Simulation summary

When a random distribution of Br on the Ir sublattice of Ir (Fm3̄m, cubic) (5.8 per 100 lattice sites, atoms at rest, averaged over directions) is calculated with PBEsol + Kubo-Greenwood, the residual resistivity ρ_0 is 28.3 μΩ·cm and the specific residual resistivity of the defects ρ_0/c is 4.9 μΩ cm per % of sites.
When the recoil ejection of AlF from the surface of rearranged form of amorphous Al2O3 with F, then modified (O replaced by 2 F: 5.4 per nm²) (kick along the outward normal to the group AlF as a whole with ligands that it shared with its neighbours, which has 1 Al-O, 3 Al-F and 1 F-Al bonds to the surface and whose Al lies 2.14 Å below the highest atom, 1.11 nm² cell at 0 K, one trajectory after a recoil of 13.33 eV, the departing fragment being the kicked atoms with any ligands that hung on them, less any that have broken away) is calculated with r2SCAN molecular dynamics (remark: a learned potential made the glass), the restoring (binding) force on the ejecting fragment at 91.34 fs is -0.24 eV/Å, the restoring (binding) force on the ejecting fragment at 117.52 fs is 1.02 eV/Å and the restoring (binding) force on the ejecting fragment at 278.93 fs is -1.77 eV/Å.
When an O atom (bonded to 4 In at 2.09 to 2.25 Å) in In₂O₃ with an amorphous structure (defect-free, quenched sample 5) is calculated with HSE06 on r2SCAN geometries (remark: such values missed their lab check; a learned potential made the glass), the ¹⁷O quadrupolar coupling constant C_Q is 3.37 MHz.
We ran r2SCAN on N on O's site next to interstitial H in rutile GeO2 (P42/mnm) (charge 0, Cs symmetry, local vibrational mode: the 3rd highest of 3, a bend or wag of H across its bond to N) and found that its isotopic shift in harmonic frequency on replacing the defect's ¹⁴N with ¹⁵N is -3.2 1/cm.